First-principles data

Na2CdSnSe2S2 [C2] by LDA (remark: doubtful: it includes the strain energy of another functional's geometry) -> mixing enthalpy with respect to I-4 Na2CdSnS4 and I-4 Na2CdSnSe4 1.503 meV atom⁻¹